Cu<sub>2</sub>HgSiTe<sub>4</sub> (space group #5)
functional: r²SCAN
energy relative to the I-42m order: 18.69 meV/atom

LaBiAl<sub>2</sub>O<sub>6</sub> (space group #125)
functional: r²SCAN0
remark: doubtful: it includes the strain energy of another functional's geometry
energy relative to the I-42m order: 5.563 meV/atom

ordered Mg<sub>0.25</sub>Zn<sub>0.75</sub>O (space group #25)
functional: rigid-ion Morse (force field)
energy relative to the I-42m order: 0.230 meV/atom

CdIn2Se4 (space group Aem2)
functional: PBE+D3(BJ)
remark: doubtful: it includes the strain energy of another functional's geometry
energy relative to the I-42m order: 11.46 meV/atom

BaLi<sub>2</sub>SnSe<sub>4</sub> (space group #112)
functional: GGA-PBE
energy relative to the I-42m order: 153.5 meV/atom
hole mass (harmonic mean over directions): 1.121 m_e

Na2SrSiS4 (space group I-4)
functional: r²SCAN
energy relative to the I-42m order: 87.78 meV/atom

ordered InAs<sub>0.75</sub>Sb<sub>0.25</sub> (space group #25)
functional: PET-OMat-S (machine-learned potential)
energy relative to the I-42m order: 0.860 meV/atom

ordered AlP<sub>0.25</sub>As<sub>0.75</sub> (space group #25)
functional: PBE0
remark: doubtful: it includes the strain energy of another functional's geometry
energy relative to the I-42m order: 0.799 meV/atom

ordered Hf<sub>0.75</sub>Zr<sub>0.25</sub>O<sub>2</sub> (space group #25)
functional: GGA-PBE
energy relative to the I-42m order: -0.100 meV/atom

Cu<sub>2</sub>ZnSnSe<sub>4</sub> (space group #25)
functional: GGA-PBEsol
remark: doubtful: it includes the strain energy of another functional's geometry
energy relative to the I-42m order: 24.40 meV/atom

BaPbRu<sub>2</sub>O<sub>6</sub> (space group #125)
functional: LAK
remark: doubtful: it includes the strain energy of another functional's geometry
energy relative to the I-42m order: 5.804 meV/atom

Tl<sub>2</sub>InSbS<sub>4</sub> (space group #111)
functional: PW91
remark: doubtful: it includes the strain energy of another functional's geometry
energy relative to the I-42m order: 0.392 meV/atom

SrPbTi<sub>2</sub>O<sub>6</sub> (space group #123), ordering with P4/mmm symmetry, 67% of pairs unlike
functional: GGA-PBEsol
remark: doubtful: the cell's symmetry or starting geometry may have kept it from a lower structure
energy relative to the I-42m order: 2.131 meV/atom